Calculated properties

1. gaseous SiCl3(OPh), name: trichloro(phenoxy)silane: G0W0@ωB97X-D3(BJ)//ωB97X-D3(BJ) (remark: not checked against measurements) binding energy of occupied level 21, counted from the highest, with levels of like energy grouped 20.2 eV, binding energy of occupied level 22, counted from the highest, with levels of like energy grouped 20.3 eV, binding energy of occupied level 23, counted from the highest, with levels of like energy grouped 23.8 eV, binding energy of occupied level 24, counted from the highest, with levels of like energy grouped 25.6 eV, binding energy of occupied level 25, counted from the highest, with levels of like energy grouped 26.6 eV, binding energy of occupied level 26, counted from the highest, with levels of like energy grouped 26.7 eV